| crystal | symmetry | case | method | remark | result | experiment |
|---|---|---|---|---|---|---|
| hexagonal YInO3 | P6_3cm, no. 185 | - | r2SCAN | - | net spin moment 0.00 μ_B/atom | - |
| Ag2 Hg1 O2 | P4_32_12, no. 96 | - | r²SCAN+rVV10 | - | shear elastic modulus 16 GPa; modulus of elasticity 44 GPa | - |
| H5 Ir1 Sr2 | P4/nmm, no. 129 | - | r2SCAN | - | crystal density 5.57 g/cc; formation energy with respect to competing phases -46 meV/atom; cohesive energy per atom 3.50 eV/atom | H5 Ir1 Sr2 (fluorite-type metal lattice, Fm-3m): density = 5.46 g/cm³ |
| Al2 O8 P1 V1 | C2, no. 5 | - | HSE06 | - | average volume per atom 17.7 Å³ per atom | - |
| Br2 Co1 I4 Th1 | C2, no. 5 | - | r²SCAN+U | - | average volume per atom 41.3 Å³ per atom | - |
| Ag1 Co1 F3 | R-3c, no. 167 | start: HSE06 | spin-polarised G0W0@HSE06 | - | E(lowest unoccupied d) − E_CBM (G₀W₀/HSE06) 3.05 eV | - |
| Ca2BN2(N3) | Pmmm | - | r2SCAN | - | crystal density 2.31 g/cc; formation energy with respect to competing phases 58 meV/atom; cohesive energy per atom 5.12 eV/atom | - |
| Ac1 Lu1 S3 | Cmcm, no. 63 | gap: HSE06, wavelength: 589, thickness: 500 | r²SCAN+rVV10 with independent particles and HSE06's gap, where absorption reaches 1 per μm | by direct transitions alone, 1.09 eV above the indirect gap | optical absorption edge taken at α = 1 μm⁻¹ 2.80 eV | - |
| Cl12 Tc1 Te2 | R-3m, no. 166 | - | r²SCAN+rVV10 | - | net spin moment 0.00 μ_B/atom | - |
| Cu1 Mn2 Te3 Tl1 | Cmme, no. 67 | - | r²SCAN+rVV10 | - | E_form -0.34 eV/atom | - |
| LiIn2SbO6 | R3 | - | r2SCAN | - | net spin moment 0.00 μ_B/atom | - |
| Lu3Ru2Ge3 | Cmcm | - | r2SCAN | - | net spin moment 0.00 μ_B/atom | - |